{"formula": "CuCoPtPd", "sg": "Pmmm", "xc": "GGA-PBEsol", "volume [Å^3/atom]": 13.0}